Calculated properties

Compound	Symmetry	Functional	Calculated bandgap energy [eV]
HfSiC2	P3m1, no. 156	revTPSS	0.84
Ag9Al5Zn	R3, no. 146	hybrid DFT (HSE06)	0.00